Simulation summary

Calculations on a sheet of BiSnSbS4 with PBEsol (remark: doubtful) yield an electron affinity of 5.20 eV.
With rVV10, we obtain for a sheet of Ge2MoCrTe6 (ΔL/L_0 = +2% along the in-plane direction orthogonal to a shortest lattice vector, other dimensions clamped) an electron affinity of 4.92 eV.
Calculations on a sheet of InGaSe2 (+1.5% in-plane biaxial strain) with r²SCAN (remark: doubtful) yield an electron affinity of 4.56 eV.
Calculations on a sheet of GeSb2Se4 with rev-vdW-DF2 (remark: doubtful) yield an electron affinity of 5.74 eV.
With PBEsol, we obtain for a sheet of SnBiSbSe4 an electron affinity of 4.87 eV.
Calculations on a sheet of InSbSeTe2 with PBE (remark: doubtful) yield an electron affinity of 4.80 eV.
With HSE06@PBE, we obtain for a sheet of In3GaS4 (remark: doubtful) an electron affinity of 4.43 eV.
With HSE03, we obtain for a sheet of ZrSn2S6 (in the TiSn2S6 lattice) an electron affinity of 5.48 eV.
Calculations on a sheet of W2MoS5Se with PBEsol (remark: doubtful) yield an electron affinity of 4.18 eV.
Calculations on a sheet of WS2 with HSE06 yield an electron affinity of 3.56 eV.
With PW91, we obtain for a sheet of WTiMoS6 (+0.5% uniaxial strain in its plane, at right angles to a shortest lattice vector) an electron affinity of 5.90 eV.
Calculations on a sheet of SnAsSe with PBEsol yield an electron affinity of 4.08 eV.
With rSCAN, we obtain for a sheet of PtS2 (platinum disulfide) (+1.2% in-plane biaxial strain) an electron affinity of 4.78 eV.
With LDA, we obtain for a sheet of InGaSSe (remark: doubtful) an electron affinity of 4.38 eV.
Calculations on a sheet of WMoS2Se2 with PBEsol yield an electron affinity of 3.75 eV.
With PBE, we obtain for a sheet of SnGeF8 (remark: doubtful) an electron affinity of 6.61 eV.
Calculations on a sheet of In2TeSe (in-plane uniaxial ε = +2%, ⊥ shortest lattice translation) with LDA (remark: doubtful) yield an electron affinity of 4.41 eV.
Calculations on a sheet of InGaS2 (in the InGaSe2 lattice) with HSE06@PBE yield an electron affinity of 4.90 eV.
Calculations on a sheet of AlI3 (aluminum iodide) (+3% in-plane biaxial strain) with PBEsol yield an electron affinity of 3.87 eV.
Calculations on a sheet of Sn2SeS3 (+1.5% in-plane biaxial strain) with revPBE yield an electron affinity of 5.22 eV.
Calculations on a sheet of WSSe (+1% in-plane biaxial strain) with PBE (remark: doubtful) yield an electron affinity of 3.54 eV.
Calculations on a sheet of SnS (tin monosulfide) with MS2 yield an electron affinity of 3.17 eV.
Calculations on a sheet of AgBP2S6 (-1.5% in-plane biaxial strain) with PBEsol+D3 (remark: doubtful: it relaxed to a cell whose proportions differ from the given one's by over 8%) yield an electron affinity of 4.13 eV.
Calculations on a sheet of VReSe4 (in the VReS4 lattice) with LDA yield an electron affinity of 4.21 eV.
With rSCAN, we obtain for a sheet of SnSeTe (remark: doubtful) an electron affinity of 5.66 eV.
Calculations on a sheet of SnZrS4 with PBE yield an electron affinity of 6.47 eV.
With r2SCANh, we obtain for a sheet of Zr2Se3S3 (remark: doubtful) an electron affinity of 5.13 eV.
Calculations on a sheet of Bi2Te3 (bismuth telluride) with LAK yield an electron affinity of 4.38 eV.
Calculations on a sheet of Bi2SeTe2 (in-plane uniaxial ε = +1%, ⊥ shortest lattice translation) with PBEsol (remark: doubtful) yield an electron affinity of 5.05 eV.
Calculations on a sheet of BaBi2Te4 with PBE yield an electron affinity of 4.60 eV.
Calculations on a sheet of PbSe (lead selenide) with r²SCAN yield an electron affinity of 2.94 eV.
Calculations on a sheet of Ga2TeSe (+2% in-plane biaxial strain) with revPBE (remark: doubtful) yield an electron affinity of 4.49 eV.